MgZn2O3 (Imm2), -1.2% uniaxial strain along [001]
functional: PBEsol
ε_s: 8.1

TaSiC2 (#156)
functional: PBEsol
heat of formation: 0.01 eV atom⁻¹

Li3SbNi2O6 (#15)
functional: PBE
net magnetic moment μ: 0.33 μB per atom

lanthanum bismuth oxide LaBiO3 (#161), +1% uniaxial strain along [0001]
functional: SevenNet-l3i5+D3(BJ) (machine-learned potential)
mean atomic volume: 17.0 Å³/atom

indium gallium phosphide InGaP2 (#156), -0.8% uniaxial strain along [0001]
functional: PET-OMat-S+D3(BJ) (machine-learned potential)
strain energy: 0.588 meV atom⁻¹
σ (uniaxial, tension positive): -1.067 GPa

marcasite-type FeSe2 (Pnnm)
functional: GW (G0W0@PBE)
remark: doubtful
calculated band gap: 0.60 eV
experiment: band gap 0.9 eV

zirconium titanium silicide ZrTi3Si4 (#47)
functional: PET-MAD-S 1.6 (machine-learned potential)
lowest optical phonon frequency at Γ (imaginary shown as negative): -82.34 cm⁻¹

GeSiO4 (Cmmm), at 2 GPa
functional: HSE06@PBE
calculated band gap: 4.74 eV

SnGe2Si3N8 (#5), -1.6% biaxial strain in the (001) plane
functional: PET-OMat-S (machine-learned potential)
mean atomic volume: 11.0 Å³/atom

Mn4CoP (P4/mcc)
functional: MACE-MPA-0 (machine-learned potential)
VRH shear modulus G: 61.70 GPa
Hill-averaged Young's modulus: 165.0 GPa
single-crystal elastic constant C11: 244.8 GPa
single-crystal elastic constant C12: 159.8 GPa
single-crystal elastic constant C13: 107.4 GPa
single-crystal elastic constant C33: 280.8 GPa

Ge3Si (#12), +3% uniaxial strain along [001]
functional: r2SCAN
remark: without LO-TO splitting
highest-frequency Γ mode without LO–TO splitting: 460 cm⁻¹

ruthenium iridium oxide Ru3IrO8 (#10), +1.5% shear strain between [100] and [001]
functional: PBE
DOS within ~0.4 eV of E_F: 0.606 states/eV per atom
strain energy: 1.599 meV atom⁻¹
tangential stress: 3.195 GPa